Simulation summary

When anti-Ruddlesden-Popper Sr4P2O (I4/mmm) is calculated with SevenNet-l3i5 (machine-learned potential) (remark: without LO-TO splitting), the top zone-centre optical mode is 355 cm⁻¹.